Simulation summary

Q: What does DFT (LDA) give for MnNiAs2S6 in C2 (on the lattice of MnNiP2S6)?
A: The density of states within about 0.2 eV of the Fermi level is 0.483 states/eV per atom, the spin polarisation near the Fermi level is -65.66 % and the largest spin moment on one atom is 1.349 μB.

Q: What does PBE0@PBE give for lithium zinc thiophosphate (LiZnPS4) in I-4 (-4.5% biaxial strain in the (001) plane, other dimensions held)?
A: The calculated smallest direct gap is 4.768 eV.